Simulation summary

| formula | space group | system | method | mean atomic volume [Å³ per atom] |
|---|---|---|---|---|
| monoclinic MgSeF | No. 12 | - | GGA-PBEsol | 19.1 |
| tetragonal ordered Sn<sub>0.5</sub>Si<sub>0.5</sub>O<sub>2</sub> | No. 82 | at 2.5 GPa | optB88-vdW | 15.3 |
| monoclinic BaMgPO<sub>4</sub>F | No. 15 | - | PBEsol0 | 13.0 |
| tetragonal FeIr<sub>2</sub>Rh | No. 119 | at 2 GPa | PET-OMat-S (machine-learned potential) | 13.3 |
| tetragonal MgZr<sub>2</sub>Ti | No. 123 | - | HSE | 21.7 |
| Ga4AlSb4As | Imm2 | - | r2SCAN+SOC | 27.7 |
| tetragonal BeCu<sub>2</sub>SiS<sub>4</sub> | No. 121 | +2% (100) biaxial strain | r2SCAN+D4 | 16.7 |
| orthorhombic Ga<sub>6</sub>PAs<sub>5</sub> | No. 21 | - | GGA-PBEsol | 22.2 |